HSE06 on r2SCAN geometries gives an interstitial He atom at the (10-10) inversion domain boundary (IDB* structure) in InN (indium nitride) in P6$_3$mc (in the q = 0 charge state) (remark: not checked against measurements) a segregation energy (on the lowest site in the fault, negative if bound) of -0.255 eV.
HSE06+rVV10 on r2SCAN+rVV10 geometries gives single Mg atom on freestanding 1T-TiS$_2$ monolayer with two S vacancies at nearest sites on opposite faces (remark: not checked against measurements; the empty opening is metastable; assumes that the spin changes freely) a barrier to pass through the sheet from where it lands of 1.24 eV.
a collision-limit estimate on r2SCAN-D4//PBE0-D3(BJ) with Lindemann falloff gives the gas-phase reaction MoCl4 → MoCl3 + Cl (remark: not checked against measurements) a log10 of an upper bound on the rate constant in s⁻¹ (300 °C, in 100 Pa of N2) of -16.1.
r²SCAN gives Si on Rh's site in RhAl in Pm-3m (remark: not checked against measurements) a formation energy relative to that of Si's most stable site (extreme Rh-rich limit, where a native defect costs no energy) of 4.43 eV, a formation energy relative to that of Si's most stable site (extreme Al-rich limit, where a native defect costs no energy) of 1.16 eV and a formation energy relative to that of Si's most stable site (chemical potentials midway between their two extremes) of 2.80 eV.
LAK on r2SCAN geometries gives an O atom (bonded to 2 Ga and 1 Zn; to 2 Ga and 2 Zn without the defect; 3.55 Å from the defect) at an O vacancy (charge 0; the missing O was bonded to 1 In, 1 Ga and 1 Zn; nearest metals Zn at 1.3 Å, Ga at 2.0 Å, In at 2.4 Å, Ga at 3.2 Å and Ga at 3.5 Å) in amorphous InGaZnO4 (cooled at 270 K/ps) (remark: such values missed their lab check; a learned potential made the glass; the sign means little, as η is near 1) a quadrupole coupling C_Q of ¹⁷O of -3.08 MHz.
HISS gives substitutional ruthenium on the aluminum site in alpha-alumina in R-3c (spin-polarized, total moment 3 μB at charge state +2 and 2 μB at charge state +1) (remark: this method missed its lab check) a transition level above valence band (+2/+1) of 1.67 eV and a transition level below conduction band (+2/+1) of 7.77 eV.
r2SCAN+rVV10 predicts that the reaction O-H* + Si(OEt)4 → O-Si(OEt)3* + EtOH (first ligand exchange) on m-HfO$_2$(-111) surface with mixed hydroxylation, 2.3 bridging and 2.3 terminal OH per nm² (1.31 nm² simulation cell) has a length of the new Si-O bond in the product of 1.71 Å.
ωB97M-V/SMD//B3LYP-D4 predicts that NH$_3$-promoted Si–N hydrolysis of the silicon nitride model cluster Si(NH$_2$)$_3$-NH$_2$ in water (3 added explicit waters, c(etchant) = 1 mol/L, along the associative path) (remark: this method missed its lab check; the change with temperature is unreliable; ωB97M-V's Si-N barriers are far below those from measured etch rates) has a Gibbs energy barrier at 80 °C (largest rise from the reactants or any minimum reached first) of 83.0 kJ/mol and a log10 of the Eyring rate per bond in s⁻¹ (80 °C, 1 mol/L of etchant) of 0.6.
HSE06 on r2SCAN+rVV10 geometries gives w-Al$_{0.792}$B$_{0.208}$N with a 180° domain wall on (11-20) ({11-20} inversion domain boundary, 240 sites, one random draw of the alloy disorder) (remark: not checked against measurements; a lower form on the path isn't counted) a wall energy of 340 mJ/m².
r2SCAN-D4//ωB97X-D3(BJ) predicts that the gas-phase dissociation WO2(OMe) → WO2 + OCH3 (remark: not checked against measurements) has a bond dissociation energy at 0 K of 4.83 eV.
r2SCAN+rVV10 gives a full inhibitor layer of butanethiol (bound by BuSH → C4H9S* + ½ H2) on clean platinum (111) surface (1.67 nm² supercell, coverage of 5.4 molecules/nm²) a work function of 3.43 eV.
r2SCAN+rVV10//rev-vdW-DF2 predicts that the reaction CH$_3$N(CH$_3$)CH$_2$CHN(CH$_3$)CH$_3$(a) → CH$_3$N(CH$_3$)CHCHN(CH$_3$)CH$_3$(a) + H(a) on δ-Ni$_2$Si(100), Ni termination, b < a < c axis convention (remark: not checked against measurements) has a reaction energy (each species adsorbed separately) of 0.25 eV.